Computed values

At the PBEsol level, a substitutional Cr impurity at the Mn site in MnCoB2 (#26) (25% Cr substitution) shows an a of 2.962 angstrom, a b of 3.970 angstrom, a cell parameter along the c axis of 5.305 angstrom, an average bond length at the dopant site (7 nearest neighbors) of 2.144 angstrom and a relative change in volume per atom of -0.187 %.

According to HSE06, Br substituting for Te (site 1 of 2) in Zn4S2SeTe (P3m1) (1 in 8) has a computed largest Eg near the Fermi energy of 1.050 eV and a computed energy of the lowest unoccupied state relative to the highest occupied state of 0.000 eV.